First-principles data

Calculations on Li3Ga4 [P-4m2] with r2SCAN yield a mass density of 4.46 g/cm3, a crystal binding energy relative to isolated atoms of 2.65 eV per atom and an electronic density of states at the Fermi level N(E_F) of 0.19 per eV per atom. Calculations on Cd2IrNa3O6 [No. 12] with PBE yield a mass density of 6.24 g/cm3, an energy above the convex hull of competing phases of -69 meV atom⁻¹, a crystal binding energy relative to isolated atoms of 3.76 eV per atom and an electronic density of states at the Fermi level N(E_F) of 0.13 per eV per atom.